First-principles data

LaYSbBi (R3m), under uniaxial strain of +2% in the [11-20] direction
functional: r2SCAN+D3(BJ)-ATM+SOC
theoretical band gap: 0.00 eV

ScTlSe2O8 (P-3m1)
functional: DFT-HSE06
theoretical band gap: 5.21 eV

CdHg2S2Se (Cmc21)
functional: DFT-HSE06
theoretical band gap: 0.81 eV

WS2F2 (Cmcm)
functional: r2SCAN+rVV10
remark: doubtful: two programs disagree under rev-vdW-DF2
theoretical band gap: 1.48 eV